When the reaction O-[C3H9Si]* + InCp → O-In* + [C3H9Si]C5H5 (InCp = (cyclopentadienyl)indium) at a full inhibitor layer of (dimethylamino)trimethylsilane (bound by SiMe3(NMe2) + H* → SiC3H9* + C2H7N; 2.8 per nm²), less one molecule per cell, on amorphous SiO₂ with 4.1 OH/nm² (cell footprint 1.45 nm², gas pressure set to 10 Pa) is calculated with transition-state theory on optB88-vdW//r2SCAN+rVV10 (remark: not checked against measurements; one patch of a glass that a learned potential made; the slab has a lower form; with estimated vibrations), the log10 k_fwd (k_fwd in s⁻¹, adsorbed reactant) at 250 °C is -11.6.
When the reaction N-H* + Hf(MeCp)2Me(OMe) → N-Hf(MeCp)2(OMe)* + CH4 (Hf(MeCp)2Me(OMe) = methoxo(methyl)bis(methylcyclopentadienyl)hafnium) on amorphous Si₃N₄ with surface densities of 4.3 NH₂ and 4.3 NH per nm² (cell footprint 1.16 nm², gas pressure set to 10 Pa) is calculated with transition-state theory on optB88-vdW//r2SCAN+rVV10 (remark: r2SCAN+rVV10 missed its lab check on sticking probabilities; its edge-sharing tetrahedra may be unusually reactive; one patch of a glass that a learned potential made; the slab has a lower form; with estimated vibrations), the log10 k_fwd (k_fwd in s⁻¹, adsorbed reactant) at 250 °C is 1.6.
When the reaction [CH3O]* + RuCp2 → C5H5* + [CH3O]Ru(C5H5)* (RuCp2 = bis(cyclopentadienyl)ruthenium) at a full inhibitor layer of trimethoxy(propyl)silane (bound by Si(nPr)(OMe)3 → SiC5H13O2* + CH3O*; 1.7 per nm²), less one molecule per cell, on pristine TiN(100) (cell footprint 1.78 nm², gas pressure set to 10 Pa) is calculated with transition-state theory on rev-vdW-DF2//r2SCAN+rVV10 (remark: not checked against measurements; from a constrained structure, not a true saddle; the constraint may raise the top; with estimated vibrations), the log10 k_fwd (k_fwd in s⁻¹, adsorbed reactant) at 250 °C is -22.0.
When the reaction [C6H17N2Si]* + HfCp(OMe)3 → OMe* + [C6H17N2Si]Hf(C5H5)(OMe)2* (HfCp(OMe)3 = (cyclopentadienyl)trimethoxohafnium) at a full inhibitor layer of bis(dimethylamino)dimethylsilane (bound by SiMe2(NMe2)2 → SiC6H17N2* + ½ H2; 1.9 per nm²) on clean (0001) surface of ruthenium (cell footprint 1.57 nm², gas pressure set to 10 Pa) is calculated with transition-state theory on optB88-vdW//r2SCAN+rVV10 (remark: not checked against measurements; from a constrained structure, not a true saddle; with estimated vibrations), the log10 k_fwd (k_fwd in s⁻¹, adsorbed reactant) at 250 °C is -17.3.
When the reaction O-[C3H9Si]* + GaMe3 → O-GaMe2* + [C3H9Si]Me (GaMe3 = trimethylgallium) at a full inhibitor layer of (dimethylamino)trimethylsilane (bound by SiMe3(NMe2) + H* → SiC3H9* + C2H7N; 2.7 per nm²), less one molecule per cell, on amorphous Al₂O₃ with 7.2 OH/nm² (cell footprint 1.11 nm², gas pressure set to 10 Pa) is calculated with transition-state theory on HSE06-D3(BJ)//r2SCAN+rVV10 (remark: not checked against measurements; an unconfirmed saddle; one patch of a glass that a learned potential made; the slab has a lower form; with estimated vibrations), the log10 k_fwd (k_fwd in s⁻¹, adsorbed reactant) at 250 °C is -9.4.
When the reaction Ti(NMe2)4 → Ti(NMe2)3* + NMe2* (Ti(NMe2)4 = tetrakis(dimethylamido)titanium) on clean (110) surface of tungsten (cell footprint 1.13 nm², gas pressure set to 10 Pa) is calculated with transition-state theory on optB88-vdW//r2SCAN+rVV10 (remark: r2SCAN+rVV10 missed its lab check on sticking probabilities; with estimated vibrations), the log10 k_fwd (k_fwd in s⁻¹, adsorbed reactant) at 250 °C is 8.0.
When the reaction PhSH → SPh* + H* (by S-H scission; PhSH = benzenethiol) on amorphous HfO2 with 6.7 OH per nm² (1.19 nm² cell, gas at 10 Pa) is calculated with transition-state theory on ωB97M-V//r2SCAN+rVV10 (remark: r2SCAN+rVV10 missed its lab check on sticking probabilities; one patch of a glass that a learned potential made; with estimated vibrations), the log10 k_fwd (k_fwd in s⁻¹, adsorbed reactant) at 250 °C is 11.3.
We ran transition-state theory on optB88-vdW//r2SCAN+rVV10 on the reaction Mo(NtBu)2(NMe2)2 → Mo(NtBu)(NMe2)2* + NtBu* (Mo(NtBu)2(NMe2)2 = bis(tert-butylimido)bis(dimethylamido)molybdenum) at a full inhibitor layer of butylphosphonic acid (bound by BuPO3H2 → PC4H10O3* + ½ H2; 5.9 per nm²), less one molecule per cell, on clean (110) surface of molybdenum (cell footprint 1.54 nm², gas pressure set to 10 Pa) (remark: not checked against measurements; a structure isn't fully relaxed; a surface atom is drawn up, over an unknown barrier; from a constrained structure, not a true saddle; its electronic state is in doubt; the reference layer relaxed to a lower form; with estimated vibrations) and found that its log10 k_fwd (k_fwd in s⁻¹, adsorbed reactant) at 250 °C is -59.5.
We ran transition-state theory on rev-vdW-DF2//r2SCAN+rVV10 on the reaction HfCp(OMe)3 → Hf(C5H5)(OMe)2* + OMe* (with one of the surface's OH pulled off it and onto the Hf; HfCp(OMe)3 = (cyclopentadienyl)trimethoxohafnium) on hydroxylated m-ZrO₂(1̄11) with 4.5 × 10¹⁴ bridging OH/cm² (cell footprint 1.33 nm², gas pressure set to 10 Pa) (remark: this method missed its lab check on sticking probabilities; includes a rearrangement of the surface; with estimated vibrations) and found that its log10 k_fwd (k_fwd in s⁻¹, adsorbed reactant) at 250 °C is 4.0.
When the reaction Si-H* + SiMe3(NMe2) → Si-NMe2* + SiHMe3 (SiMe3(NMe2) = (dimethylamino)trimethylsilane) on H/Si(110) (1 H on each first-layer Si) (cell footprint 1.25 nm², gas pressure set to 10 Pa) is calculated with transition-state theory on ωB97M-V//r2SCAN+rVV10 (remark: r2SCAN+rVV10 missed its lab check on sticking probabilities; with estimated vibrations), the log10 k_fwd (k_fwd in s⁻¹, adsorbed reactant) at 250 °C is -13.7.
We ran transition-state theory on optB88-vdW//r2SCAN+rVV10 on the reaction Hf(NEtMe)4 → Hf(NEtMe)3* + NEtMe* (Hf(NEtMe)4 = tetrakis(ethylmethylamido)hafnium) at a full inhibitor layer of butanethiol (bound by BuSH → C4H9S* + ½ H2; 6.1 per nm²), less one molecule per cell, on clean (111) surface of copper (cell footprint 1.48 nm², gas pressure set to 10 Pa) (remark: not checked against measurements; a surface atom is drawn up, over an unknown barrier; from a constrained structure, not a true saddle; with estimated vibrations) and found that its log10 k_fwd (k_fwd in s⁻¹, adsorbed reactant) at 250 °C is -21.5.
We ran transition-state theory on HSE06-D3(BJ)//r2SCAN+rVV10 on the reaction OH* + aniline → NHPh* + H2O on amorphous WO₃ with an OH density of 4.1 nm⁻², as a model of native W oxide (cell footprint 1.46 nm², gas pressure set to 10 Pa) (remark: r2SCAN+rVV10 missed its lab check on sticking probabilities; an upper limit; from a constrained structure, not a true saddle; one patch of a glass that a learned potential made; with estimated vibrations) and found that its log10 k_fwd (k_fwd in s⁻¹, adsorbed reactant) at 250 °C is -3.7.